DFT results

crystal; symmetry; case; theory; remark; result
C₄CuN₄Ni; -; 2D sheet; N12-SX; -; "theoretical gap between filled and empty levels 4.459 eV; largest spin moment on one atom 0.726 μB"
NiAs-type cobalt monoantimonide; -; (112̄0) surface plane, 7.6 Å slab; DFT (LDA); -; theoretical band gap 0.00 eV
Fe₄Mo; I4/mmm, no. 139; (001) surface plane, 14.5 Å slab; DFT-PBEsol; -; surface energy 3.01 J/m2
4Hb-tantalum disulphide; -; sulfur-site selenium (site 1 of 2), site fraction 1/24; r2SCAN+D3(BJ); -; "lattice constant a 3.345 Å; mean distance from the doped site to its 3 nearest neighbours 2.582 Å; change in volume per atom 0.470 %"
Nb₂Ta₈Zr; C2/m, no. 12; -; DFT-HSE06; doubtful: it includes the strain energy of another functional's geometry; formation energy 0.05 eV/atom
HfNi₂Si₂; I4/mmm, no. 139; (100) surface plane, 5.6 Å slab; DFT-r2SCAN; -; work function 4.65 eV
Sb₅Sc₈Sn; I4̄, no. 82; antimony-site lead (site 1 of 2), site fraction 1/10; DFT-r2SCAN; -; "lattice constant a 8.720 Å; lattice constant c 8.687 Å; mean distance from the doped site to its 8 nearest neighbours 3.043 Å; change in volume per atom 0.489 %"
MoTa₆W₅; Immm, no. 71; -; DFT-PBEsol; -; theoretical band gap 0.00 eV